DFT results

Sn (space group I4₁/amd, no. 141), tI4 β-Sn-type structure, tension along [100] under uniaxial stress by r2SCAN meta-GGA (remark: this method missed its lab check; the functionals may not fail in the same way) => σ_ideal/E 0.056